DFT results

tetragonal Ge1 Mo1 Si1 (space group I4mm) by PET-OMat-S (machine-learned potential) → formation energy per atom -0.3 eV atom⁻¹
Al2AsSb (space group P3m1) by rev-vdW-DF2 (remark: doubtful: it includes the strain energy of another functional's geometry) → formation energy per atom -0.3 eV atom⁻¹
rhombohedral Cd2 Hg2 Te5 Zn1 (space group R3m) by PET-OMAD-S (machine-learned potential) → formation energy per atom -0.3 eV atom⁻¹
orthorhombic Ge4 Nb1 Si2 Ta2 (space group C222) by PBE → formation energy per atom -0.3 eV atom⁻¹
hexagonal O2 Si1 (space group P6₄22) by MACE-MPA-0 (machine-learned potential) → formation energy per atom -3.0 eV atom⁻¹; vs experiment: O2 Si1 (alpha, P3121): formation enthalpy -910.94 kJ/mol (298 K)
rhombohedral Ga1 S1 Te1 Tl1 (space group R3m) by PET-MAD-S 1.6 (machine-learned potential) (remark: doubtful: it includes the strain energy of another functional's geometry) → formation energy per atom -0.3 eV atom⁻¹
rhombohedral Ga1 S1 (space group R3m), free-standing 2D crystal, thickness 1 layer by PET-MAD-S 1.6+D3(BJ) (machine-learned potential) → formation energy per atom -0.8 eV atom⁻¹
rhombohedral Al2 Ga3 Sb5 (space group R3m) by PBE → formation energy per atom -0.2 eV atom⁻¹
NiAs-type SnCu (space group P6₃/mmc) by PBE → formation energy per atom 0.0 eV atom⁻¹
hexagonal Cu1 Ni3 Sn2 (space group P6̄m2) by r2SCAN (remark: doubtful: it includes the strain energy of another functional's geometry) → formation energy per atom 0.0 eV atom⁻¹
monoclinic Hf1 Ta1 Te4 (space group P2/m), free-standing 2D crystal, thickness 1 layer by PBE+D3(BJ) → formation energy per atom -0.4 eV atom⁻¹
monoclinic Al2 As5 B3 (space group C2) by PBE → formation energy per atom -0.1 eV atom⁻¹
tetragonal Bi1 Br1 Cl5 Cs2 In1 (space group I4mm) by PET-OMat-S (machine-learned potential) → formation energy per atom -1.5 eV atom⁻¹
3R-MoSe₂, free-standing 2D crystal, thickness 1 layer by LDA (remark: doubtful: it includes the strain energy of another functional's geometry) → formation energy per atom -0.7 eV atom⁻¹
tetragonal Cd2 Te5 Zn3 (space group I4̄m2) by LDA → formation energy per atom -0.3 eV atom⁻¹
orthorhombic Cl4 Mg1 Na2 (space group Pbam) by SevenNet-l3i5 (machine-learned potential) → formation energy per atom -1.9 eV atom⁻¹
orthorhombic S2 Se1 Zn3 (space group Imm2) by PBE → formation energy per atom -0.8 eV atom⁻¹
tetragonal B1 Ni2 (space group I4/mcm) by PBEsol → formation energy per atom -0.3 eV atom⁻¹; vs experiment: formation enthalpy -63.8 kJ/mol, or -0.22 eV/atom (tetragonal, 298 K)
Bi2Te3 (space group R-3m), sheet, 1 layer by r²SCAN+D3(BJ) (remark: doubtful: it includes the strain energy of another functional's geometry) → formation energy per atom -0.2 eV atom⁻¹
trigonal C2 Nb1 Si1 (space group P3m1) by PET-OMat-S (machine-learned potential) → formation energy per atom 0.0 eV atom⁻¹
α-TiO (space group C2/m) by SevenNet-0 (machine-learned potential) → formation energy per atom -2.5 eV atom⁻¹; vs experiment: formation enthalpy -542.7 kJ/mol, or -2.812 eV/atom (monoclinic, 298 K)
tetragonal Ag6 Br1 Cl1 Cr2 O8 (space group P4mm) by PBE+D2 (remark: doubtful: it includes the strain energy of another functional's geometry) → formation energy per atom -0.9 eV atom⁻¹
trigonal Co1 Cu3 Ni2 (space group P3m1) by LDA (remark: doubtful: it includes the strain energy of another functional's geometry) → formation energy per atom 0.0 eV atom⁻¹
LuTiN2 (space group P4/mmm) by PBE → formation energy per atom -1.7 eV atom⁻¹
monoclinic Mo2 S3 Se1 (space group Cm) by LDA (remark: doubtful: it includes the strain energy of another functional's geometry) → formation energy per atom -1.0 eV atom⁻¹
monoclinic Ge3 O12 Sn1 Zn4 (space group Cm) by MACE-MPA-0 (machine-learned potential) → formation energy per atom -1.6 eV atom⁻¹
tetragonal Co2 Si2 Zr1 (space group I4/mmm) by r2SCAN (remark: doubtful: it includes the strain energy of another functional's geometry) → formation energy per atom -0.8 eV atom⁻¹
orthorhombic S3 Se1 Sn2 (space group Pmc2₁) by PET-MAD-S 1.6+D3(BJ) (machine-learned potential) → formation energy per atom -0.6 eV atom⁻¹
monoclinic Bi1 In1 Sb2 Te6 (space group Cm) by LDA (remark: doubtful: it includes the strain energy of another functional's geometry) → formation energy per atom -0.2 eV atom⁻¹
hexagonal Hf1 N2 Zr1 (space group P6̄m2) by rSCAN → formation energy per atom -2.0 eV atom⁻¹
monoclinic Co5 Ru1 (space group C2/m) by PET-OMat-S (machine-learned potential) → formation energy per atom 0.1 eV atom⁻¹
trigonal Cr1 Mn1 Se2 (space group P3̄m1) by PBE (remark: not the ground state) → formation energy per atom -0.3 eV atom⁻¹